DFT results

compound  space group  system  method  remark  energy of formation [eV]
ordered Cd0.5Hg0.125Zn0.375Se  Cm  neutral Cd vacancy (site 1 of 4), 32-atom supercell, referenced to the pure elements  r2SCAN+SOC  doubtful: it includes the strain energy of another functional's geometry  3.41
Ti2Co4Al3  P-3m1  neutral Ti-on-Co antisite defect (8-fold site), 36-atom supercell, referenced to the pure elements  SevenNet-0 (machine-learned potential)  -  1.08